Computed values

K<sub>5</sub>Ca<sub>2</sub>P<sub>3</sub> (space group I4/mmm)
functional: DFT-PBE
elastic tensor component C<sub>33</sub>: 38.21 GPa
elastic tensor component C<sub>44</sub>: 11.95 GPa
ν<sub>VRH</sub>: 0.240
longitudinal sound velocity v<sub>l</sub> (polycrystalline): 4.617 km s⁻¹
S-wave velocity of the polycrystalline material: 2.701 km s⁻¹
Debye temperature from elastic wave velocities: 281.2 K

InAlO<sub>3</sub> (space group R3c)
functional: DFT-PBEsol
elastic tensor component C<sub>33</sub>: 255.5 GPa
elastic tensor component C<sub>44</sub>: 93.89 GPa
ν<sub>VRH</sub>: 0.267
longitudinal sound velocity v<sub>l</sub> (polycrystalline): 7.210 km s⁻¹
S-wave velocity of the polycrystalline material: 4.066 km s⁻¹
Debye temperature from elastic wave velocities: 619.9 K